We ran r²SCAN on CuLaON (P4/nmm) and found that its calculated Eg (insulating spin channel) is 1.90 eV.

When AuGeSi (Amm2) is calculated with r²SCAN, the hyperbolic bandwidth is 0.44 eV and the average imaginary part of the interband relative permittivity (800–2500 nm) is 4.4.

When NpNaTe2O8 (P-1) is calculated with r²SCAN, the DOS effective mass md* of the conduction band is 39 m₀, the CB effective density of states at room temperature is 6.2e+21 per cm³, the CB1–CB2 separation is 0.33 eV, the hole effective mass mh* is 2.2 m₀, the mdh* is 3.8 m₀ and the NV (300 K) is 1.8e+20 per cm³.

When cubic Sn3Y is calculated with r²SCAN, the principal EFG component Vzz at the Y site is 0.00 ×10²¹ V/m², the principal EFG component Vzz at the Sn site is 15.8 ×10²¹ V/m² and the asymmetry parameter η of the Sn EFG tensor is 0.00.

When NaCuAsO4 (P21/c) is calculated with r²SCAN, the band-gap shift per unit pressure is 14.0 meV/GPa, the calculated derivative of the band gap with respect to ln V is -1.17 eV, the calculated logarithmic volume derivative of the minimum direct bandgap is -1.10 eV, the d ln μ/d ln V of the magnetic moment μ is -0.08 and the K is 83.4 GPa.

When Ca2YNbO6 (C2/m) is calculated with r²SCAN, the shortest Nb–O distance is 1.99 Å, the shortest Y–O distance is 2.22 Å and the shortest Ca–O distance is 2.32 Å.

We ran r²SCAN on FeCa2N2 (Pnma) and found that its maximum local spin magnetic moment μ_spin within a sphere is 2.70 Bohr magnetons and its total energy of the lowest non-AM ordering minus that of the lowest AM ordering is -5.4 meV per magnetic atom.

When Pt3Rh3Ni2 (Pmmm) is calculated with r²SCAN, the Ni 3d partial density of states at the Fermi level per eV per Ni atom is 1.09, the Rh 4d partial density of states at the Fermi level per eV per Rh atom is 1.12 and the Pt 5d partial density of states at the Fermi level per eV per Pt atom is 0.72.

When ordered Hg0.5Cd0.25Zn0.25S (I-42m) is calculated with GW (G₀W₀@r²SCAN), the calculated smallest direct band-gap energy Eg,dir is 1.42 eV, the quasiparticle residue at the top of the valence band is 0.75, the spectral weight of the quasiparticle peak at the CBM is 0.79, the calculated Eg (with SOC) is 1.40 eV and the calculated SOC-corrected minimum direct gap is 1.40 eV.

We ran r²SCAN+rVV10 on Na2LiBr3 (C2/m) and found that its ΔEf is -1.8 eV atom⁻¹.

We ran r²SCAN on Bi4Pd15Sb (P4/mmm) and found that its plasma energy is 3.99 eV, its root-mean-square Fermi velocity is 3.24 ×10⁵ m/s, its product of electrical resistivity ρ and carrier mean free path λ is 12.2 ×10⁻¹⁶ Ω m², its smallest principal plasma frequency is 3.63 eV, its max. plasma freq. is 4.16 eV and its ρλ product along the best axis is 11.2 ×10⁻¹⁶ Ω m².

When YPr2Cs3Se6 (C2/m) is calculated with HSE (remark: 4f levels left out), the calculated band gap is 2.6 eV.

When Co5LaP3 (Cmcm) is calculated with r²SCAN, the magnetization M is 0.4 μB per atom.

When Pt9HfY2 (P4/mmm) is calculated with r²SCAN, the small-sphere absorption in water over the 400–700 nm range is 7.3 μm²/μm³ and the small-sphere absorption in water over the 700–1350 nm range is 3.5 μm²/μm³.

We ran r²SCAN on Mg3Ag2Sn (P4/mmm) and found that its unscreened Drude plasma energy is 7.66 eV, its lowest principal unscreened plasma frequency is 6.44 eV, its energy of the lowest plasmon mode is 10.20 eV, its localized surface plasmon resonance quality factor −ε1/ε2 at 633 nm is 1.9, its fraction of incident sunlight absorbed by an opaque specimen is 16 % and its light transmittance τv of a 10 nm layer is 24 %.

We ran r²SCAN on Gd(HSO4)3 (P63) and found that its m(Gd) is 6.90 Bohr magnetons.